Calculated properties

Calculations on subsurface N_i in Pt(111) (least tightly bound of 2 adsorbed N per cell (4.2 per nm²), incorporated at its most favorable site up to 2.15 Å into the slab, with the others kept on the surface) with r2SCAN+rVV10 on rescaled rev-vdW-DF2 geometries (remark: the same calculation in rev-vdW-DF2 missed its lab check on pure metals; reference state: metastable, as a structure with two adatoms bonded lies lower) yield an energy referenced to nitrogen adsorbed on the surface of 0.58 eV.
Calculations on L12 Al3Sc (Pm-3m) (r2SCAN structure) with r²SCAN yield an average Fermi velocity of 9.46 ×10⁵ m/s.
Calculations on gaseous SnMe3(NH2) (name: amidotrimethyltin) with ωB97X-D3(BJ) yield a Hirshfeld charge on Sn of 0.56 e, a min. Hirshfeld charge per Me ligand of -0.13 e, a maximum Hirshfeld charge on a single methyl ligand of -0.11 e and a Hirshfeld partial charge on the amido ligand of -0.21 e.
Calculations on an O atom (of a hydroxyl; neighbours Zn at 2.10 Å (which has 4 O), In at 2.28 Å (5 O), In at 2.36 Å (6 O); H at 0.998 Å; 1.0 Å from the defect) at interstitial H (charge +1; as a hydroxyl; nearest metals Zn at 2.5 Å, In at 2.6 Å, In at 2.7 Å, In at 3.1 Å and Ga at 3.2 Å) in amorphous In-Ga-Zn oxide (In:Ga:Zn = 5:1:6) with r²SCAN (remark: such values missed their lab check; a learned potential made the glass) yield a ¹⁷O quadrupole coupling constant (C_Q) of -3.98 MHz and a quadrupolar asymmetry of 0.55.
Calculations on the reaction H2S(g) → S(surface) + H2(g) on initially bare Al(111), after adsorbing 14.5 S per nm² (0.83 nm² cell) with r2SCAN+rVV10 (remark: this method missed its lab check; a rebuilt layer, which a real surface needn't reach) yield a mean differential reaction energy over the range from zero to this coverage of -1.82 eV.
With RPBE//r2SCAN+rVV10, we obtain for the reaction H2(g) + F* → H* + HF(g) (exchange with a surface group; the two bonds swap partners) at a surface Ge atom on Ge(111)-F surface (surface cell area 1.25 nm²) (remark: not checked against measurements; a state may be no true minimum) a pre-desorption reaction energy, from separated reactants to adsorbed products of 0.15 eV and an energy of desorption of the gaseous product of -0.10 eV.
With r²SCAN, we obtain for an O atom (bonded to 2 In and 1 Zn; 3.08 Å from the defect) at an O vacancy holding one H (charge +1; as H on metal; the missing O was bonded to 2 In and 1 Ga; nearest metals Ga at 1.7 Å, In at 2.0 Å, In at 2.4 Å, Ga at 3.3 Å and Zn at 3.8 Å) in InGaZnO4 (amorphous, low density, 4.75 g/cm³) (remark: not checked against measurements; a learned potential made the glass; without the cell's charged background, about 0.2 eV higher per unit of positive charge; with the core hole its sign may differ) a ΔE_B(O 1s, initial state) with respect to the pristine-film O average of 0.59 eV and an O 1s BE shift (initial state only, same atom, defective minus pristine) of 0.26 eV.
With r²SCAN, we obtain for thorium at the coincidence-lattice interface of iridium (111) with the titanium-terminated (111) face of TiN (area per solute 1.02 nm², supercell with 16:13 surface cells, rotation angle 13.9°, in-plane strains in TiN of 0.8% and 0.8%) (remark: not checked against measurements; an idealized interface, with no sites tried inside the TiN) a lowest segregation energy, referenced to a substitutional site in bulk Ir (negative values favour segregation) of -0.70 eV.
With HSE06 on r2SCAN geometries, we obtain for an In atom (bonded to 6 O; 3.77 Å from the defect) at interstitial H (charge +1; as a hydroxyl; nearest metals Ga at 2.3 Å, Zn at 2.4 Å, Ga at 2.7 Å, Zn at 2.9 Å and Ga at 3.6 Å) in amorphous InGaZnO_x (In/Ga/Zn molar ratio 1/1/2) (remark: such values missed their lab check, which had only other elements; a learned potential made the glass) a ¹¹⁵In C_Q of -175 MHz.
With ωB97M-V//ωB97X-D3(BJ), we obtain for the gas-phase dissociation MoOCl(OiPr)⁺ → MoOCl + OiPr⁺ (rearranged) (remark: not checked against measurements) a dissociation energy at 0 K of 1.67 eV.
With r2SCAN+rVV10, we obtain for the reaction N-H* + HfCl4 → N-HfCl3* + HCl at a full inhibitor layer of butyltrihydroxysilane (bound by Si(nBu)(OH)3 + NH2* → SiC4H11O3* + NH3; 3.4 per nm²) on amorphous Si3N4 with 4.3 NH2 and 4.3 NH per nm² (1.16 nm² cell) (remark: not checked against measurements; its edge-sharing tetrahedra may be unusually reactive; one patch of a glass that a learned potential made; the separated products may be too high; the slab has a lower form) a reaction energy including product desorption, relative to the separated reactants of 0.92 eV.
With ωB97M-V//PBE0-D3(BJ), we obtain for the gas-phase reaction SeHCl → SeH + Cl a bond dissociation enthalpy (BDE) at 298 K of 247.2 kJ/mol, a free energy change ΔG for the reaction at 298 K, 1 bar of 215 kJ/mol, a free energy change ΔG for the reaction at 500 K, 1 bar of 194 kJ/mol and a free energy change ΔG for the reaction at 700 K, 1 bar of 171 kJ/mol.
With scalar-relativistic LDA, we obtain for the isolated neutral F–Cu diatomic system (collision: head-on, energy: CM frame, electronic state: lowest found) (remark: not checked against measurements) a minimum approach distance at an energy of 1000 eV of 0.3979 Å and a minimum approach distance at an energy of 3000 eV of 0.2559 Å.
With r2SCAN+rVV10, we obtain for polar orthorhombic (Pca21) ZrO2 with Y on 6.25% of the cation sites and Ta on 6.25% of the cation sites ((001)-oriented film at +2% epitaxial strain, biaxial, one Zr28Y2Ta2O64 special quasirandom structure, uniform switching through the Pbcm phase, oxygen ions passing through the cation planes) (remark: this method missed its lab check; real films switch at far lower fields) an intrinsic E_c from the steepest slope of the path (forward) of 13.6 MV/cm and a backward-switching intrinsic E_c, from the steepest gradient of the energy–polarization path of 13.7 MV/cm.
With r2SCAN+rVV10, we obtain for a single Rh adatom on suspended graphene containing a divacancy with its 4 edge atoms alternately replaced by N and O (adatom at its binding site) a Q_B(Rh) of 0.66 e, a Hirshfeld magnetic moment of Rh of 1.66 μB, a total spin moment M_tot of 2 μB, a nearest-neighbour Rh–N distance of 2.12 Å and a nearest-neighbour Rh–O distance of 2.27 Å.
Calculations on the reaction RhH2Cl(g) → RhH2(g) + Cl(g) with ωB97M-V//ωB97X-D3(BJ) (remark: not checked against measurements; a species has a lower, rearranged form) yield an energy required to break the bond at T = 0 K of 3.09 eV.
Calculations on the (213) twin boundary in C11b MoSi2 with r²SCAN yield a largest interstitial site radius, taken to the nearest atomic centre rather than the atom's surface of 1.91 Å.
With rev-vdW-DF2, we obtain for the process Mo(NH)F3(a) → Mo(HF)NF2(a) on a β-Mo2N(001) slab terminated by Mo/N a nitrogen-hydrogen distance in the activated complex (bond being broken) of 1.34 Å, a fluorine-hydrogen distance in the activated complex (bond being formed) of 1.14 Å, a transition-state imaginary-mode wavenumber with immobile slab atoms, sign dropped of 772 cm^-1, a net adsorbate charge at the transition state from Bader analysis of -1.12 e and a zero-point energy correction to the forward activation energy of -0.12 eV.
Calculations on sodium on the hafnium site in monoclinic hafnium(IV) oxide (global-minimum configuration found for each charge state) with DD-r2SCAN (remark: not checked against measurements) yield a minimum eigenvalue of the elastic dipole tensor P(q = -3), electron chemical potential at the VBM (positive for a defect that expands the host) of 6.6 eV, an intermediate principal value of the force dipole tensor (elastic dipole, positive for dilation of the crystal) in the -3 charge state, E_F at the valence band top of 8.2 eV and a largest elastic dipole eigenvalue at charge -3, Fermi energy at the valence-band maximum (positive if the lattice expands) of 21.3 eV.
With PBEsol, we obtain for carbon (Fd-3m) (under equibiaxial tensile strain in the (111) plane, relaxed along the normal) (remark: not checked against measurements) an ideal biaxial strength (first maximum of the true stress) of 99.0 GPa and a biaxial engineering strain at peak stress of 20 %.
Calculations on MoO2Cl2 adsorbed on a full inhibitor layer of ethanol (bound by EtOH + OH* → C2H5O* + H2O; 5.4 per nm²) on amorphous Al2O3 with 7.2 OH per nm² (1.11 nm² cell) with transition-state theory on r2SCAN+rVV10 (remark: not checked against measurements; one patch of a glass that a learned potential made; the slab has a lower form; with estimated vibrations) yield a k_B T² d ln k_des/dT for molecular desorption at 400 °C of 0.89 eV, a log10 of the prefactor of molecular desorption in s⁻¹ at 400 °C of 18.2, a common logarithm of k_des in s⁻¹ for the molecularly adsorbed species leaving intact at 250 °C of 9.6, a common logarithm of k_des in s⁻¹ for the molecularly adsorbed species leaving intact at 400 °C of 11.6 and a common logarithm of k_des in s⁻¹ for the molecularly adsorbed species leaving intact at 550 °C of 12.7.
With HSE06 on r2SCAN+rVV10 geometries, we obtain for polar orthorhombic (Pca21) HfO2 with Lu on 6.25% of the cation sites and Nb on 6.25% of the cation sites (zero stress, one Hf28Lu2Nb2O64 special quasirandom structure (SQS)) (remark: not checked against measurements) a computed band gap E_g (counting any defect levels) of 4.67 eV.
Calculations on the etch reaction 1/2 In2O3(s) + 3 HCl(g) + CO(g) → InCl3(CO)(g) + 1.5 H2O(g) of bulk crystalline In2O3 (Ia-3) with HSE06-D3(BJ)//r2SCAN+rVV10 (remark: only r2SCAN+rVV10 has a lab check's verdict; the last uptake includes an O atom's return to its site) yield an overall reaction energy per atom removed of -0.67 eV.
Calculations on bromine on the germanium site in zinc-blende Ge0.5Si0.5 (modeled as ordered, charge state q = +1, no phonon scattering by electrons or holes) with PBEsol (partly with r2SCAN force constants) + T-matrix and Boltzmann transport (remark: the same calculation in r2SCAN missed its lab check on dopants that give free carriers; rough, as its electronic state depends on the k-points; the real, disordered material conducts heat much less well) yield a number density of defects degrading the 300 K lattice thermal conductivity by 10% of 1.1e+18 cm⁻³ and a number density of defects degrading the 300 K lattice thermal conductivity by 50% of 2.6e+19 cm⁻³.